DFT results

| compound | space group | theory | remark | heat of formation [eV atom⁻¹] | expt. |
|---|---|---|---|---|---|
| PdAl2 | P-62m | DFT-HSE06 | doubtful: it includes the strain energy of another functional's geometry | -0.70 | - |
| AsPbTe$_{2}$Zr$_{2}$ | P$\bar{4}$m2 | rVV10 | - | -0.57 | - |
| Ti6GaSb | Pm-3 | DFT-PBEsol | - | -0.38 | - |
| InNaNbTe$_{4}$Tl | I222 | DFT (LDA) | doubtful: it includes the strain energy of another functional's geometry | -0.26 | - |
| Al$_{2}$GaLu$_{2}$N$_{5}$ | R$\bar{3}$m | DFT-HSE06 | - | -1.12 | - |
| BiKLi$_{2}$ | R$\bar{3}$m | DFT-PBEsol | - | -0.49 | - |
| F$_{8}$InNi$_{2}$ | C2/m | vdW-DF-cx | not the ground state; doubtful: it includes the strain energy of another functional's geometry | -1.93 | - |
| Au$_{2}$LaSiZn | I$\bar{4}$m2 | DFT-PBEsol | - | -0.61 | - |
| AsIn$_{4}$P$_{2}$Sb | P3m1 | DFT-PBEsol | - | -0.13 | - |
| RhW | Pmma | DFT-r2SCAN | - | -0.14 | - |
| La2PtO2 | I4/mmm | SevenNet-l3i5 (machine-learned potential) | - | -2.50 | - |
| GaSiSr | Pmmm | r2SCAN+SOC | - | -0.56 | - |
| MgO$_{5}$Ta$_{2}$ | Cmcm | DFT-HSE06 | doubtful: it includes the strain energy of another functional's geometry | -2.51 | - |
| AsGa$_{5}$P$_{4}$ | I$\bar{4}$ | PET-OMat-S (machine-learned potential) | - | -0.40 | - |
| Bi2GeS | I-42d | DFT-PBEsol | - | 0.23 | - |
| CHfNTi$_{3}$ | Amm2 | DFT-r2SCAN | - | -1.10 | - |
| CaYCu2Ga4 | Amm2 | DFT-r2SCAN | - | -0.50 | - |
| BaGaSr | F$\bar{4}$3m | AM05 | - | -0.14 | - |
| Ag2HgSnSe4 | I-42m | rev-vdW-DF2 | - | -0.18 | - |
| GaHgSSe | R3m | vdW-DF-cx | doubtful: it includes the strain energy of another functional's geometry | -0.27 | - |
| AsBiSr | Cmcm | optB86b-vdW | doubtful: it includes the strain energy of another functional's geometry | -0.72 | - |
| S$_{2}$SnZn | R3m | DFT-HSE06 | doubtful: it includes the strain energy of another functional's geometry | -0.50 | - |
| O$_{2}$Sn | I4/m | DFT-HSE06 | - | -1.60 | O2Sn (rutile, P42/mnm): formation enthalpy -138.8 kcal/mol |
| As$_{5}$In$_{8}$Sb$_{3}$ | R3m | DFT-PBEsol | - | -0.13 | - |